HSE06 hybrid DFT run on interstitial hydrogen near the interface between SiO2 and Si(110), 0.1 Å into the Si from interface 2, bonded to 2 Si at charge +1, bonded to 1 Si at charge -1 (remark: one site in one model; its depth differs with its charge; this method missed its lab check) finished: spacing of the (q/q−1) and (q+1/q) charge transition levels, U_eff = ε(q/q−1) − ε(q+1/q), at q = 0 = -0.39 eV
HSE06 on r2SCAN geometries run on indium phosphide (InP) in F-43m, cadmium on an indium site at an antiphase domain boundary lying on (110), translated along the interface relative to the ideal geometry, total charge -1 (remark: not checked against measurements; the reference site may not be converged) finished: E_seg at the site nearest the fault plane, negative for binding = 0.173 eV, E_seg at the most stable site near the fault, negative for binding = -0.078 eV
r2SCAN + Landauer transport run on Σ99 (7 7 10)[1-10] symmetric tilt grain boundary in bcc Mo (remark: this method missed its lab check; may not be converged) finished: AR = 0.750 fΩ m², mean electron reflection probability = 47.5 %, ballistic Landauer conductance per unit area = 0.6331 ×10¹⁵ S/m²
transition-state theory with Eckart tunneling on PW6B95-D3(BJ)//ωB97X-D3(BJ) run on the gas-phase protolysis NbI5 + HCOOH → Nb(HCOO)I4 + HI (remark: the same calculation in ωB97M-V missed its lab check on rates; overstated, as the saddle lies below the reactants; another path may be far faster) finished: log10 k at 100 °C (high-pressure limit, k in cm³ molecule⁻¹ s⁻¹) = -14.2, log10 k at 200 °C (high-pressure limit, k in cm³ molecule⁻¹ s⁻¹) = -14.3, log10 k at 300 °C (high-pressure limit, k in cm³ molecule⁻¹ s⁻¹) = -14.2, log10 k at 400 °C (high-pressure limit, k in cm³ molecule⁻¹ s⁻¹) = -14.2
HSE06 hybrid DFT run on beta-Ga2O3 in C2/m, Pd migration by the interstitial mechanism, path: the lowest for long-range travel along one line, charge +2 (remark: a rival form or path lies close; not checked against measurements) finished: lowest eigenvalue of the saddle-point elastic dipole tensor relative to the orientation-averaged ground state (positive for lattice expansion) = -6.0 eV, intermediate principal value of the saddle-point elastic dipole tensor relative to the orientation-averaged ground state (positive = expansive) = 1.8 eV, ΔP_max, largest principal elastic dipole of the transition state after subtracting the orientation-averaged ground-state dipole (positive for dilatation of the crystal) = 10.7 eV
RPBE//rev-vdW-DF2 run on reaction H2* → 2 H* on Al-terminated θ-CuAl2(001) precovered with 9.6 Cl per nm², A = 1.46 nm² (remark: the surface itself rearranges; the layer has a lower arrangement that the search missed; the saddle has no imaginary mode on a rigid slab; may include a further rebuilding of the surface; DFT didn't follow the whole path) finished: activation energy from the adsorbed reactant = 1.25 eV, reverse reaction barrier with respect to separately adsorbed products = 1.39 eV
HSE06 on r2SCAN geometries run on amorphous In-Ga-Zn oxide (In:Ga:Zn = 1:3:2), Zn atom (bonded to 5 O; to 4 O without the defect; 3.58 Å from the defect) at an O vacancy holding two H (charge +2; as one H on metal and a hydroxyl; the missing O was bonded to 1 Ga and 3 Zn; nearest metals Ga at 1.7 Å, Zn at 2.1 Å, Zn at 2.2 Å, Zn at 2.7 Å and Ga at 3.0 Å) (remark: such values missed their lab check; a learned potential made the glass; includes a lasting rearrangement of the glass) finished: ⁶⁷Zn NQCC (C_Q) = 23.8 MHz
r2SCAN+rVV10 run on amorphous Si52N56H16 (a model of Si-rich SiN:H at 13 at.% H concentration), reaction Si-N + HF → Si-F + H-N of one molecule with one Si-N bond, at one 1.75 Å bond picked as typical, with the attacked Si bonded to 1 H and 3 N, and the leaving N to 3 Si at angles of 108° and 125° to the bond, in the product (remark: the glass is a bond-switching model; the attacked bond doesn't fully break) finished: d(Si–N) between the attacked and leaving atoms = 1.90 Å, Si···F separation of the attacked centre and the guest molecule's F = 1.73 Å, distance of the transferred hydrogen atom from the molecule's fluorine atom = 2.00 Å, distance d(N–H) between the leaving and transferred atoms = 1.03 Å
ωB97X-D3(BJ) run on the gas-phase insertion Si(CH3)4 + SiH2 → CH3SiH2Si(CH3)2CH3 finished: Si–C distance in the product (broken bond) = 3.49 Å, Mayer bond order of the broken Si-C bond in the product = 0.00, Si-Si distance (new bond in the product) = 2.33 Å, Si-Si Mayer bond order (new bond in the product) = 0.92, length of the newly formed Si–C bond in the product = 1.88 Å, Mayer bond order of the product's new silicon–carbon bond = 1.10
HSE06 on r2SCAN geometries run on amorphous 5:1:6 indium-gallium-zinc oxide, Zn atom (bonded to 4 O at 1.91 to 2.07 Å), quenched structure 2, no defects (remark: such values missed their lab check; a learned potential made the glass) finished: ⁶⁷Zn NQCC (C_Q) = 31.3 MHz
PBE0-D3(BJ)//ωB97X-D3(BJ) run on the gas-phase dissociative ionization e⁻ + AlH(NEtMe) → AlH⁺ + NEtMe + 2 e⁻ (remark: not checked against measurements) finished: thermochemical threshold at 0 K = 10.62 eV
LAK + Landauer transport run on (111)-oriented Al3Sc–O–Al3Sc sandwich with AuCu3-type leads and 15 interlayer atoms per nm², from the lower lead upward, close-packed rows aligned, the leads mutually twinned (remark: the same calculation in r2SCAN missed its lab check on sharp joins of pure metals; an idealized interface; a lower structure may exist) finished: AR = 63.3 fΩ m², mean electron reflection probability = 97.2 %, ballistic Landauer conductance per unit area = 0.01534 ×10¹⁵ S/m²
PBE0-D3(BJ)//ωB97X-D3(BJ) run on product complex of the gas-phase reaction SiCl3(CH2CH2CH3) + Si(OH)(NH2)3 → Si(NH2)3(OSiCl2(CH2CH2CH3)) + HCl, singlet; second reactant: a molecular model of a silanol on nitride; surface modeled: silicon nitride (remark: not checked against measurements) finished: 298 K enthalpy referenced to the isolated reactants = -84.9 kJ mol⁻¹
HSE06 ΔSCF on r2SCAN geometries run on monoclinic HfO2 in P21/c, interstitial H next to interstitial N, charge +2, atom: N with 1 H at 1.03 Å, 2 O at 1.44 to 1.45 Å and 3 Hf at 2.45 to 2.93 Å, part of the defect (remark: such values missed their lab check) finished: N 1s core-level shift with respect to N_O in the -1 charge state = 7.97 eV
r2SCAN+rVV10 run on hydroxylated α-Al2O3(1-102) surface with 4.1 terminal and 4.1 bridging OH groups per nm², surface O atom (bonded to Al, and to Si of the adsorbate; accepting an H bond from O; level with the adsorbate-free surface's top heavy atom) beside the adsorbed product of the step O-H* + SiMe3(NMe2) → O-SiMe3* + HNMe2, at a coverage of 0.82/nm² (remark: the product may have lower forms) finished: r(O-Al) = 1.78 Å, r(O_surf–Si_ads) = 1.63 Å, H···acceptor distance of the hydrogen bond accepted from O = 1.70 Å
r2SCAN ΔSCF run on amorphous In-Ga-Zn oxide (In:Ga:Zn = 1:2:1), In atom (with a share of the trapped electrons; neighbours O at 2.09, 2.10, 2.17 and 2.62 Å; nearest metal In at 2.73 Å; 3.89 Å from the defect) at an O vacancy holding one H (charge -1; as H on metal; the missing O was bonded to 1 Ga and 3 Zn; nearest metals Zn at 1.7 Å, Zn at 1.8 Å, Zn at 2.3 Å, Ga at 2.8 Å and In at 3.5 Å) (remark: not checked against measurements; a learned potential made the glass; metals trap two of the electrons, and in HSE06 such forms are almost never as stable as charge +1; without the cell's charged background, about 0.2 eV higher per unit of positive charge) finished: EB(In 3d) − ⟨EB(In 3d, defect-free film)⟩ = -0.43 eV